We ran r2SCAN meta-GGA on the (20$\bar{1}$) Ti$_4$ZrN surface [C2/c] (N termination above ZrTi$_4$ and, on the other side, ZrTi$_4$ termination above N) and found that its mean surface energy γ is 2.32 J m⁻² and its average isotropic surface stress (positive = tensile) is 0.9 N/m.

We ran HSE06 hybrid DFT on the (210) surface of Mg3CdS4 [P-43m] (ending in half a plane of Mg over 2 S, from the bulk band edges) and found that its conduction band minimum below the vacuum level is 3.2 eV.

When the (100) Ir$_6$Zr$_2$B surface [Fm$\bar{3}$m] (Zr$_2$Ir$_2$ termination above Ir$_4$B) is calculated with r2SCAN meta-GGA, the work function Φ is 4.6 eV.

When the (20$\bar{1}$) Cs$_2$GeSe$_3$ surface [C2/m] (Cs termination above Se, from the bulk band edges) is calculated with r²SCAN+rVV10, the ionisation energy is 4.3 eV.

When a dilute F solute on P's site in Pt5InP [P4/mmm] is calculated with r2SCAN meta-GGA (remark: with a chemical potential of -1.84 eV for the replaced atom), the solution energy relative to the elemental solute is 1.15 eV.

When H$_{i}$ in rutile (TiO$_2$) is calculated with HSE06 hybrid DFT (remark: further charges may be stable), the (+1/0) defect level above the top of the valence band is 3.13 eV and the (+1/0) defect level below the bottom of the conduction band is 0.27 eV.

When interstitial H in α-SrSiO3 [C2/c] (in the growth that favours it most) is calculated with r²SCAN with HSE06 band edges, the defect formation energy ΔH$_D$,q (q = +1, E$_F$ = E$_V$) is -2.07 eV, the defect formation energy ΔH$_D$,q (q = 0, E$_F$ = E$_V$) is 2.92 eV and the defect formation energy ΔH$_D$,q (q = -1, E$_F$ = E$_V$) is 6.45 eV.

We ran r2SCAN meta-GGA on the (10-1) surface of AgP2 [P21/c] (ending in P over P and Ag) and found that its surface energy γ is 0.8 J m⁻².

We ran r²SCAN with HSE06 band edges on As vacancy in Al8SbAs7 [F-43m] (site 24g at 0.5 0.25 0.25) and found that its unpaired-spin count for q = +1 is 0.00, its unpaired-spin count for q = 0 is 1 and its unpaired-spin count for q = -1 is 0.00.

When Va$_{P}$ in SnAu$_3$P$_7$ [P2$_1$/m] (site 2e at 0.26 0.25 0.71, in the growth that favours it most) is calculated with r²SCAN with HSE06 band edges (remark: further charges may be stable), the formation energy for E$_F$ in the middle of the band gap is 2.17 eV.

We ran r²SCAN+rVV10 on the (001) surface of C18H20N4NiO6 [P-1] (ending in H over H, C, H, N, 2 C, CH, 2 C and N) and found that its directionally averaged tensile surface stress is 0.1 N/m.

When the (100) Ga$_2$GeO$_4$ surface [Ama2] (half a layer of GeO termination above O, from the bulk band edges) is calculated with HSE06 hybrid DFT, the conduction band minimum below the vacuum level is 2.9 eV.